Calculated properties

DFT-HSE06 predicts that trigonal Pt3 S8 Zr1 [P-3m1] has a calculated energy gap of 0.76 eV.